Computed values

formula  system  method  mean bond length from Ca to the ligand's carbonyl O [Å]  average Ca–O_w bond distance [Å]  hydrogen-bond number N_HB (donor: solute, acceptor: outer waters)  number of hydrogen bonds donated to the solute by outer-shell water molecules
Ca(C5H7O2)(H2O)5⁺ (aq)  pentagonal bipyramidal, singlet, ligand bound by 2 carbonyl O; ligand, in any protonation state: acetylacetonate  B3LYP-D4/C-PCM with 12 explicit outer waters  2.377  2.466  10  5